Simulation summary

Q: What does DFT-PBE give for Ge4SSe3 in P4/mmm?
A: The cell volume per atom is 22.2 Å3/atom.

Task: estimate the DFT-r2SCAN result for GaCu in P3m1 (remark: doubtful: it includes the strain energy of another functional's geometry).
Answer: formation energy 0.07 eV/atom

Task: estimate the vdW-DF result for OsCoNiSi6 in P3m1 (remark: doubtful: it includes the strain energy of another functional's geometry).
Answer: formation energy -0.10 eV/atom

Q: What does DFT-PBE give for ScInAl4N6 in Cm (+1.5% biaxial strain in the (001) plane)?
A: The energy difference ΔE with respect to the unstrained lattice is 5.470 meV atom⁻¹ and the average in-plane stress (σ_xx + σ_yy)/2 (tensile > 0) is 4.907 GPa.

In experiments on BN (phase not stated), the band gap is 6.0 eV (indirect).
Task: estimate the HSE06@PBE result for w-BN in P63mc.
Answer: theoretical band gap E_g 6.59 eV

Task: estimate the PET-MAD-S 1.6 (machine-learned potential) result for stannite Cu2ZnGeS4 in I-42m.
Answer: Hill shear modulus 32.62 GPa, VRH Young's modulus 85.63 GPa, elastic modulus C11 100.8 GPa, elastic modulus C12 64.80 GPa, elastic modulus C13 62.50 GPa and elastic modulus C33 104.2 GPa

Task: estimate the DFT-PBEsol result for AgCrSSe in R3m (+0.5% uniaxial strain along [0001]).
Answer: highest spin moment of any atom 2.711 Bohr magnetons, energy difference ΔE with respect to the unstrained lattice 0.135 meV atom⁻¹ and longitudinal stress in uniaxial tension (+) or compression (−) 0.491 GPa

Q: What does DFT-PBEsol give for AgScO2 in I41/amd?
A: The total (electronic + ionic) dielectric constant is 88.9.

Q: What does DFT-PBE give for CaFe2S4 in I41/amd?
A: The DOS within ~0.4 eV of E_F is 0.658 states/eV per atom and the highest spin moment of any atom is 1.256 Bohr magnetons.

Q: What does DFT-PBE give for TiSiC2 in P3m1 (at 3 GPa)?
A: The lowest zone-center optical phonon frequency (negative if imaginary) is 91.00 1/cm, the average ε_∞ is 12.59 and the direction-averaged n(0) is 3.548.

Q: What does DFT-r2SCAN give for CdGeNAs in P3m1 (at 3 GPa)?
A: The theoretical band gap E_g is 0.42 eV.

Q: What does PET-OMat-S (machine-learned potential) give for GeSSe in Imma?
A: The cell volume per atom is 21.8 Å3/atom.

Q: What does PET-OMat-S (machine-learned potential) give for Li2FeO3 in Cmc21?
A: The bulk modulus K is 65 GPa.

Task: estimate the AM05 result for YScTa2O8 in P2 (+1.6% biaxial strain in the (001) plane).
Answer: cell volume per atom 12.3 Å3/atom

Q: What does PET-MAD-S 1.6 (machine-learned potential) give for an ultrathin sheet of ZnSnS2?
A: The formation energy is -0.59 eV/atom.

Task: estimate the DFT (LDA) result for Mg2VO4 in Fd-3m.
Answer: bulk modulus K 180 GPa

Task: estimate the MACE-MPA-0+D3(BJ) (machine-learned potential) result for Sc2InAl2N5 in R3m.
Answer: bulk modulus K 221 GPa

Task: estimate the PET-OMAD-S (machine-learned potential) result for LiAg2 in P-3m1 (remark: without LO-TO splitting).
Answer: maximum zone-center phonon frequency (no LO-TO splitting) 373 1/cm

Task: estimate the DFT (LDA) result for L12 ScGa3.
Answer: lowest zone-center optical phonon frequency (negative if imaginary) 138.4 1/cm

Q: What does DFT-r2SCAN give for In3GaTeSe3 in P3m1?
A: The theoretical band gap E_g is 0.75 eV.

Task: estimate the DFT-PBE result for Mn3Sn in P63/mmc (+1.6% biaxial strain in the (0001) plane).
Answer: theoretical band gap E_g 0.00 eV

Q: What does DFT-PBEsol give for TiNb3Ru8Al4 in R-3m (+2.4% biaxial strain in the (0001) plane, other dimensions held)?
A: The mean nearest-neighbour (NN) spacing is 2.624 Å, the shortest Ru nearest-neighbour distance is 2.597 Å and the first-shell Ru bond distance (max.) is 2.710 Å.

Task: estimate the AM05 result for Ba2ZrTiO6 in P4/mmm (at 8 GPa).
Answer: theoretical smallest direct gap 2.353 eV

Task: estimate the PET-MAD-S 1.6 (machine-learned potential) result for cubic potassium tin iodide (at 8 GPa).
Answer: lowest zone-center optical phonon frequency (negative if imaginary) 13.58 1/cm